Calculations on Tl₂Sr₃I₈ in C2/m with r2SCAN+rVV10 shifted to the HSE06 gap yield a n∞ of 1.94, a clamped-ion dielectric permittivity ε(∞) of 3.75, an index of refraction at 589 nm of 2.01, a long-wavelength birefringence of 0.041, a double refraction for 589 nm light of 0.050 and an Abbe number of 18.

Calculations on NiPdAs₄ in P2₁/c with r²SCAN yield a per-atom electron population of the occupied Ni(3d) states of 8.7, an occupied Ni 3d band centre relative to EF of -2.61 eV, a per-atom electron population of the occupied Pd(4d) states of 8.9, an occupied Pd 4d band centre relative to EF of -4.02 eV, a per-atom electron population of the occupied As(4s) states of 1.7 and an occupied As 4s band centre relative to EF of -10.94 eV.